Computed values

Calculations on an O atom (neighbours Ga at 2.00 Å (which has 6 O), Zn at 2.02 Å (4 O), In at 2.19 Å (6 O), In at 2.19 Å (5 O)) in amorphous phase of In-Ga-Zn-O with 1:2:1 cation stoichiometry (pristine structure from quench run 8) with HSE06 ΔSCF on r2SCAN geometries (remark: not checked against measurements; a learned potential made the glass) yield an O 1s binding energy relative to the average for oxygen in the defect-free film of -0.24 eV.
With r2SCAN ΔSCF, we obtain for the O atom (of those within 4 Å) whose 1s level changes most at an O vacancy (charge +2) in amorphous Ga-Zn mixed oxide with a molar Ga-to-Zn ratio of 2:1 (remark: not checked against measurements; a learned potential made the glass; without the cell's charged background, about 0.2 eV higher per unit of positive charge; some sites include a lasting rearrangement of the glass) an avg. ΔBE(O 1s) (34 sites, vs. mean O BE of the defect-free film) of 0.41 eV, a ΔBE(O 1s) relative to the O mean in the defect-free film (min of 34 sites) of -0.62 eV, an O 1s binding energy minus its mean over O atoms in the defect-free film, highest of 34 sites of 1.26 eV, a chemical shift of the O 1s binding energy with respect to its average in the defect-free film, averaged over the 14 O atoms bound to 2 Ga and 1 Zn of 0.32 eV, a chemical shift of the O 1s binding energy with respect to its average in the defect-free film, averaged over the 3 O atoms bound to 2 Ga and 2 Zn of 0.41 eV and an O 1s XPS binding-energy shift from the element's average in the defect-free film (mean over the 9 sites 3-fold coordinated by Ga) of 0.76 eV.
Calculations on substitutional Y on the Hf site adjacent to substitutional Al on the Hf site in m-hafnium oxide (charge -2, atom: O with 1 Al at 1.86 Å, 1 Hf at 2.07 Å and 1 Y at 2.24 Å, 1.9 Å from the defect) with PBEsol ΔSCF on r2SCAN geometries (remark: such values missed their lab check) yield a ΔEB(O 1s) relative to the same site in the perfect lattice of -0.93 eV and an O 1s core-level shift with respect to the site-averaged pristine bulk value of -1.17 eV.
With LAK ΔSCF on r2SCAN geometries, we obtain for an O atom (of a hydroxyl; neighbours Ga at 2.24 Å (which has 6 O), In at 2.26 Å (5 O), In at 2.28 Å (6 O); H at 0.969 Å; 0.97 Å from the defect) at interstitial H (charge -1; as a hydroxyl; nearest metals Ga at 2.4 Å, In at 2.6 Å, In at 2.7 Å, In at 2.8 Å and In at 2.9 Å) in amorphous In-Ga mixed oxide with a molar In-to-Ga ratio of 3:1 (remark: a learned potential made the glass; metals trap two of the electrons, and in HSE06 such forms are almost never as stable as charge +1; includes a lasting rearrangement of the glass; without the cell's charged background, about 0.2 eV higher per unit of positive charge) an O 1s binding energy relative to the average for oxygen in the defect-free film of 1.62 eV.
With r2SCAN ΔSCF on HSE06 geometries, we obtain for an O atom (bonded to 1 H at 0.96 Å, 1 Ga at 2.07 Å, 1 In at 2.21 Å and 1 Zn at 2.29 Å; bonded to the added H; 0.9 Å into the amorphous InGaZnO4 from the interface) at an O vacancy with added H (charge +3; 0.4 Å into the amorphous InGaZnO4 from the interface) in a stack of amorphous Al2O3 film on amorphous InGaZnO4 (remark: atoms' shifts narrowly missed their lab check; one small model of the interface; includes a wider rearrangement of the stack; an unsure alignment; atoms move off their sites; the passivant doesn't stay bonded at the defect) an O 1s binding energy shift relative to the average inside the defect-free amorphous InGaZnO4 of 2.24 eV.
With LAK ΔSCF on r2SCAN geometries, we obtain for an O atom (neighbours Ga at 1.81 Å (which has 4 O), Ga at 1.86 Å (5 O), Ga at 2.08 Å (4 O); 2.18 Å from the defect) at an O vacancy (charge 0; the missing O was bonded to 3 Ga; nearest metals Ga at 1.4 Å, Ga at 1.7 Å, Ga at 2.3 Å, Ga at 3.0 Å and Ga at 3.6 Å) in Ga2O3 in the amorphous phase (remark: not checked against measurements; a learned potential made the glass) an O 1s binding energy relative to the average for oxygen in the defect-free film of -0.35 eV.
With r2SCAN ΔSCF on r2SCAN+rVV10 geometries, we obtain for a surface O atom (bonded to 2 La, and to Ta of the adsorbate; 0.2 Å below the adsorbate-free surface's top heavy atom) beside the adsorbed product of the step O-Ta(NtBu)(NEt2)2* + H2O → O-Ta(NtBu)(NEt2)(OH)* + HNEt2 (earlier: Ta(NtBu)(NEt2)3 binds at O-H and loses NEt2 as HNEt2) on hydroxylated hexagonal La2O3(0001), with 10.0 OH per nm² (coverage 0.83 per nm²) (remark: its lab check passed, but had no case like this; one of several forms of this termination; the surface is metastable, as it has a lower form; the substrate's O line converged slowly; the product may have lower forms; a little less sure, as it converged slowly) a XPS chemical shift of O 1s from the substrate component of 0.94 eV and a screening component of the substrate-referenced oxygen 1s binding-energy shift of 0.26 eV.
With PBEsol ΔSCF on r2SCAN geometries, we obtain for substitutional Ti on the Hf site adjacent to substitutional La on the Hf site in HZO [Pc, #7] (polar orthorhombic phase, Hf and Zr in alternate (001) planes, charge -1, atom: O with 1 Hf at 2.05 Å, 2 Zr at 2.08 to 2.15 Å and 1 Ti at 2.58 Å, 2.6 Å from the defect) (remark: such values missed their lab check) a ΔEB(O 1s) relative to the same site in the perfect lattice of -0.56 eV and an O 1s core-level shift with respect to the site-averaged pristine bulk value of -0.33 eV.
Calculations on an O atom (neighbours Ga at 1.82 Å (which has 4 O), Ga at 1.87 Å (4 O), In at 2.14 Å (5 O)) in amorphous In-Ga oxide (In:Ga = 1:2) (defect-free, quenched sample 7) with r2SCAN ΔSCF (remark: not checked against measurements; a learned potential made the glass) yield an O 1s binding energy relative to the average for oxygen in the defect-free film of -0.04 eV.
With HSE06 ΔSCF on r2SCAN geometries, we obtain for an O atom (neighbours Ga at 1.80 Å (which has 4 O), In at 2.04 Å (5 O), In at 2.13 Å (4 O); 2.54 Å from the defect) at interstitial H (charge -1; as H on metal; nearest metals Zn at 1.8 Å, In at 1.9 Å, Ga at 2.6 Å, Ga at 3.0 Å and In at 3.0 Å) in amorphous phase of In-Ga-Zn-O with 3:2:1 cation stoichiometry (remark: not checked against measurements; a learned potential made the glass; usually not the lowest form at this charge; without the cell's charged background, about 0.2 eV higher per unit of positive charge) an O 1s binding energy relative to the average for oxygen in the defect-free film of -0.11 eV.
With r2SCAN ΔSCF, we obtain for a vacant O site adjacent to substitutional Li on the Mg site in rock-salt magnesium oxide (charge +1, atom: O with 5 Mg at 2.03 to 2.13 Å and 1 Li at 2.15 Å, 2.1 Å from the defect) (remark: such values missed their lab check) an O 1s binding energy shift with respect to the pristine bulk of 0.08 eV, an initial-state contribution to the O 1s core-level shift relative to the perfect crystal of 0.18 eV and a screening contribution to the O 1s binding-energy shift with respect to the pristine crystal of -0.10 eV.
Calculations on an O atom (neighbours Ga at 1.85 Å (which has 4 O), Zn at 2.04 Å (3 O), In at 2.18 Å (5 O), Zn at 2.43 Å (5 O); 3.59 Å from the defect) at an O vacancy with one H 3.5 Å away (charge -1; as H on metal; the missing O was bonded to 2 In and 1 Zn; the metals nearest to the vacant site are In at 1.6 Å, Zn at 1.7 Å, Zn at 1.8 Å, In at 3.6 Å and Zn at 4.0 Å) in amorphous In-Ga-Zn oxide (In:Ga:Zn = 2:1:2) with r2SCAN ΔSCF (remark: not checked against measurements; a learned potential made the glass; metals trap two of the electrons, and in HSE06 such forms are almost never as stable as charge +1; without the cell's charged background, about 0.2 eV higher per unit of positive charge) yield an O 1s binding energy relative to the average for oxygen in the defect-free film of -0.04 eV.
With HSE06 ΔSCF, we obtain for an O atom (bonded to 1 Si at 1.72 Å and 2 Hf at 2.03 to 2.17 Å; 1.9 Å from the defect's centre; 0.3 Å into the amorphous SiO2 from the SiO2/HfO2 interface nearest the channel's upper face) at an O vacancy (charge +2; 0.5 Å into the amorphous SiO2 from the SiO2/HfO2 interface nearest the channel's upper face) in a stack of HfO2/SiO2 bilayer on (001) silicon (remark: atoms' shifts narrowly missed their lab check; one small model of the interface; includes a wider rearrangement of the stack; the defect has rebonded away from its first site; a final state kept from drawing electrons into an empty level) a change in the same atom's O 1s binding energy on introducing the defect of 1.23 eV.
Calculations on an O atom (neighbours In at 2.11 Å (which has 5 O), In at 2.17 Å (5 O), In at 2.17 Å (6 O), In at 2.18 Å (6 O)) in amorphous phase of In-Ga-Zn-O with 10:1:1 cation stoichiometry (pristine structure from quench run 6) with LAK ΔSCF on r2SCAN geometries (remark: not checked against measurements; a learned potential made the glass) yield an O 1s binding energy relative to the average for oxygen in the defect-free film of 0.30 eV.
Calculations on an O atom (bonded to 4 Al at 1.88 to 2.02 Å; 4.5 Å from the defect's centre; 2.8 Å into the amorphous Al2O3 from the interface at the Si face (0001) of 4H-SiC) at interstitial H (charge +1; 1.2 Å into the amorphous Al2O3 from the interface at the Si face (0001) of 4H-SiC) in a stack of heterostructure of Al2O3 on 4H-SiC with (0001) substrate orientation with HSE06 ΔSCF (remark: atoms' shifts narrowly missed their lab check; one small model of the interface) yield an O 1s binding energy shift relative to the average inside the defect-free amorphous Al2O3 of 0.09 eV.
With r2SCAN ΔSCF on HSE06 geometries, we obtain for an O atom (bonded to 2 Hf at 2.04 to 2.21 Å and 1 Zr at 2.06 Å; 5.1 Å from the defect's centre; 2.8 Å into the amorphous Hf0.5Zr0.5O2 from the interface) at an O vacancy (charge -2; 5.6 Å into the amorphous Hf0.5Zr0.5O2 from the interface) in a stack of amorphous Hf0.5Zr0.5O2 film on amorphous SiO2 (remark: atoms' shifts narrowly missed their lab check; one small model of the interface; includes a wider rearrangement of the stack) an O 1s binding energy shift relative to the average inside the defect-free amorphous Hf0.5Zr0.5O2 of -0.41 eV.